First-principles data

formula & space group & system & theory & remark & net moment [μB/atom] \\
\hline
orthorhombic CuIrNi2 & Pmmm & - & PBEsol & - & 0.0 \\
cubic GdSc & Pm-3m & on the lattice of AgGd & LDA & - & 3.6 \\
monoclinic As2MnNiO6 & C2/c & - & r²SCAN & - & 0.5 \\
tetragonal CoNiW2 & P4/mmm & - & PBEsol & not the ground state & 0.1 \\
trigonal MnSb2W & P-3m1 & on the lattice of VWSb2 & PBE & - & 0.4 \\
tetragonal AsCu2Mn2P & P4mm & - & PW91 & not the ground state & 0.8 \\
CrS & P63/mmc & - & LDA & - & 0.0 \\
tetragonal AlCoGaPd & P4mm & at 8 GPa & PBE & - & 0.1 \\
rhombohedral CaO6Ru2Zr & R32 & - & PBE & - & 0.2 \\
rhombohedral Co3MnNi & R3m & at 6 GPa & r²SCAN & - & 1.7 \\
orthorhombic K2NiO6Si2 & Fdd2 & - & r²SCAN & - & 0.2 \\
trigonal CaF6FeHg & P-31c & - & r²SCAN & - & 0.1 \\